Crystal; Symmetry; Case; Theory; Remark; Result
La2SbSe; Fd-3m; -; SevenNet-0 (machine-learned potential); -; bulk modulus 59 GPa
YTaO4 (yttrium orthotantalate); P-4m2; under an applied pressure of 2.5 GPa; GLLB-SC; doubtful; electron effective mass 1.04 electron masses
CBr3F3Si; C2/m; lattice fixed to that of CCl3F3Si; rVV10; -; hole mass (harmonic mean over directions) 1.470 m_e
Zn4HgSeTe4; P1; +0.8% biaxial strain in the (001) plane; HSE; -; "computed smallest direct gap 1.521 eV; energy relative to the unstrained cell 0.750 meV/atom; mean in-plane stress, positive in tension 0.617 GPa"
rock-salt TaC; Fm-3m; +1.6% uniaxial strain along [110], other dimensions held; r²SCAN; -; "density of states within about 0.2 eV of the Fermi level 0.301 states/eV per atom; mean Fermi velocity 9.976 10⁵ m/s; energy relative to the unstrained cell 5.546 meV/atom; uniaxial stress, positive in tension 9.870 GPa"
Ni2Al3; I4/mmm; uniaxially strained by -2.4% along [100]; GGA-PBEsol; -; "density of states within about 0.2 eV of the Fermi level 0.263 states/eV per atom; energy relative to the unstrained cell 1.354 meV/atom; uniaxial stress, positive in tension -1.421 GPa"
Ti3Si; Fm-3m; -; r²SCAN; -; volume 15.5 Å³ per atom
Ca3ZnO; Pm-3m; -1% equibiaxial strain in (110); HSE; -; computed band gap 0.00 eV
Cr5Ir; P4/mmm; -1% equibiaxial strain in (100); PET-OMat-S (machine-learned potential); -; "energy relative to the unstrained cell 3.155 meV/atom; mean in-plane stress, positive in tension -4.217 GPa"
BeAu2SiTeSe3; P1; -; DSH; -; computed smallest direct gap 1.868 eV
C13H6Cl2N3O2; P2_1/c; -1.5% equibiaxial strain in (001); N12-SX; -; computed smallest direct gap 1.163 eV
In5PAs4; Imm2; +0.75% equibiaxial strain in (100); vdW-DF-cx; -; "energy relative to the unstrained cell 1.060 meV/atom; mean in-plane stress, positive in tension 0.787 GPa"
LaYIn2O6; P4/mmm; -; evGW0@r2SCAN; -; computed band gap 3.19 eV
AgCd2AlSe4; P1; -; HSEsol; -; computed band gap 1.12 eV
Zr3Co4Si4; Immm; -1.6% equibiaxial strain in (001); r²SCAN; -; "lattice constant a 3.712 Å; lattice constant b 6.323 Å; lattice constant c 12.78 Å; density 6.883 g/cm³; mean distance to the nearest neighbour 2.420 Å; shortest distance from Si to its first shell of neighbours 2.302 Å"
Nb4Ga3; P6/mmm; -; PET-OMAD-S (machine-learned potential); -; "elastic constant C44 69.85 GPa; Poisson's ratio (Hill average) 0.298; longitudinal speed of sound in a polycrystal 5.410 km/s; transverse speed of sound in a polycrystal 2.904 km/s; elastic Debye temperature 382.1 K"
Hg8S6TeSe; Pm; -; GGA-PBEsol; doubtful: two programs disagree under PBEsol; volume 27.0 Å³ per atom
Cs2AgBiBr6; Fm-3m; -; GGA-PBEsol; -; static dielectric constant 15.0
Cu8Ga; I4/mmm; -; r²SCAN; -; bulk modulus 157 GPa
Cd3Hg4Se2Te5; R3m; -; GGA-PBEsol; -; formation energy -0.28 eV per atom
HfWN2; P-6; -; MACE-MPA-0 (machine-learned potential); -; volume 11.5 Å³ per atom
cubic Rb2KYF6; -; -; BEEF-vdW; -; electron effective mass 0.55 electron masses
PbRuO3; P2_1/m; -; LDA; -; electron effective mass 1.16 electron masses
Cs2Te3; Cmc2_1; uniaxially strained by +2% along [100]; GGA-PBEsol; -; "hole mass (harmonic mean over directions) 0.723 m_e; energy relative to the unstrained cell 1.215 meV/atom; uniaxial stress, positive in tension 0.453 GPa"